{"formula": "Y3GaO", "sg": "Cmcm", "xc": "r2SCAN", "mean atomic volume [A^3/atom]": 21.1}
{"formula": "Mg₂VO₃", "sg": "P3̄m1", "xc": "r2SCAN+U", "remark": "without scattering by spins", "κph,a (300 K, r2SCAN+U BTE) [W/mK]": 34.05, "lattice contribution to the thermal conductivity along b at room temperature (Peierls–Boltzmann equation, r2SCAN with a Hubbard U correction) [W/mK]": 34.05, "κph ∥ c (300 K, BTE, r2SCAN with Hubbard U) [W/mK]": 24.96, "r2SCAN+U Boltzmann-transport lattice thermal conductivity κl along the highest-κ direction at room temperature [W/mK]": 34.05, "average lattice thermal conductivity of the isotopically pure crystal at room temperature (BTE, r2SCAN+U) [W/mK]": 33.36}
{"formula": "B1 calcium sulfide", "xc": "evGW0 from r2SCAN", "minimum direct band gap (evGW0) [eV]": 5.64, "observed": "smallest direct gap 5.34 eV (NaCl structure, 2 K, at X)"}
{"formula": "scheelite calcium tungstate", "xc": "HSE06", "calculated smallest valence-to-conduction band separation at the same k-point [eV]": 5.69, "calculated band-gap energy (incl. SOC) [eV]": 5.65}
{"formula": "Sc₃RuC₄", "sg": "Immm", "xc": "r2SCAN", "ΔEf [eV per atom]": -0.59}
{"formula": "TiVC2", "sg": "C2/m", "xc": "r2SCAN", "ΔEf [eV per atom]": -0.76}
{"formula": "La₃BiO₆", "sg": "R3̄", "xc": "r2SCAN", "net spin moment [μ_B/atom]": 0.00}
{"formula": "cubic double perovskite barium magnesium tungstate", "case": "(210) surface plane", "xc": "r2SCAN+rVV10", "surface formation energy [J m⁻²]": 1.47}
{"formula": "wurtzite GaN", "sg": "P63mc", "xc": "r2SCAN, static, by perturbation theory", "maximum co-polarised NLO coefficient d in the static limit [pm/V]": 3.32, "powder-averaged static SHG coefficient [pm/V]": 2.201}
{"formula": "Ga₃SiCN₃", "sg": "Pm", "xc": "BSE on r2SCAN", "linear dichroism in C K-edge XAS [Mb]": 2.80, "redshift of the first carbon K-edge peak from the conduction band onset by the Bethe-Salpeter equation [eV]": -2.5}
{"formula": "Fe₅Co₆Al", "sg": "Immm", "xc": "r2SCAN", "ΔEf [eV per atom]": -0.28}
{"formula": "RbCuO₂", "sg": "Cmcm", "xc": "r2SCAN+U", "rigidity modulus [GPa]": 16, "E-modulus [GPa]": 42}